{"compound": "Y2Sc2AlN5(110) surface", "space_group": "C2/m", "system": "12.1-Å-thick slab", "method": "WC", "remark": "doubtful: it includes the strain energy of another functional's geometry", "surface energy [J/m^2]": 2.36}
{"compound": "CdZn2STe2", "space_group": "P3m1", "system": "(11-20) surface, 8.5 Å film", "method": "HSE06", "surface energy [J/m^2]": 0.28}
{"compound": "Ga3AlBAs5(010) surface", "space_group": "Cm", "system": "7.7-Å-thick slab", "method": "MACE-MPA-0 (machine-learned potential)", "surface energy [J/m^2]": 0.49}
{"compound": "CaCuO2(110) surface", "space_group": "Cmmm", "system": "18.9-Å-thick slab", "method": "HISS", "remark": "doubtful: it includes the strain energy of another functional's geometry", "surface energy [J/m^2]": 1.37}
{"compound": "BaCu2Si", "space_group": "Pmmn", "system": "(100) surface, 12.5 Å film", "method": "r2SCAN+SOC", "remark": "doubtful: it includes the strain energy of another functional's geometry", "surface energy [J/m^2]": 0.85}
{"compound": "BaTiS4(001) surface", "space_group": "C2/c", "system": "11.1-Å-thick slab", "method": "PBEsol", "surface energy [J/m^2]": 0.31}
{"compound": "Ga4BAs4Sb", "space_group": "R3m", "system": "(11-20) surface, 7.9 Å film", "method": "rev-vdW-DF2", "remark": "doubtful: it includes the strain energy of another functional's geometry", "surface energy [J/m^2]": 0.45}
{"compound": "Ba2SrMg(110) surface", "space_group": "P4mm", "system": "15.0-Å-thick slab", "method": "HSE06", "remark": "doubtful: it includes the strain energy of another functional's geometry", "surface energy [J/m^2]": 0.35}
{"compound": "Sc3BC3", "space_group": "P4/mmm", "system": "(110) surface, 11.7 Å film", "method": "HSE06", "remark": "doubtful: it includes the strain energy of another functional's geometry", "surface energy [J/m^2]": 1.20}
{"compound": "LiPdH(110) surface", "space_group": "P4/mmm", "system": "15.6-Å-thick slab", "method": "r²SCAN", "surface energy [J/m^2]": 0.98}
{"compound": "Ti3Ni2Si4(001) surface", "space_group": "C2/m", "system": "6.8-Å-thick slab", "method": "r²SCAN", "surface energy [J/m^2]": 2.09}
{"compound": "Ag2ZnF5(001) surface", "space_group": "Cmcm", "system": "10.6-Å-thick slab", "method": "HSE06", "remark": "doubtful: it includes the strain energy of another functional's geometry", "surface energy [J/m^2]": 0.08}
{"compound": "Na4GaI5(100) surface", "space_group": "C2/m", "system": "19.7-Å-thick slab", "method": "r²SCAN", "surface energy [J/m^2]": 0.30}
{"compound": "Sc2RhZn(110) surface", "space_group": "P4/mmm", "system": "4.6-Å-thick slab", "method": "PBEsol", "surface energy [J/m^2]": 1.41}
{"compound": "CuAlSTe(010) surface", "space_group": "Cc", "system": "15.9-Å-thick slab", "method": "PBEsol+D3", "remark": "doubtful: it includes the strain energy of another functional's geometry", "surface energy [J/m^2]": 0.66}
{"compound": "CdZn2S3(11-20) surface", "space_group": "R3m", "system": "5.8-Å-thick slab", "method": "PBEsol", "surface energy [J/m^2]": 0.45}